| formula | symmetry | system | theory | remark | energy relative to the R3m structure [meV/atom] |
|---|---|---|---|---|---|
| 2H-silicon carbide | P6<sub>3</sub>mc | initialized in the wurtzite phase | BLYP | doubtful: it includes the strain energy of another functional's geometry | 4.45 |